Simulation summary

With r²SCAN, we obtain for MgRu2O6 (P42/mnm, no. 136) an enthalpy of formation of -1.53 eV atom⁻¹. Calculations on MoSe4 (Cccm, no. 66) with r2SCAN+rVV10 yield an enthalpy of formation of -0.27 eV atom⁻¹.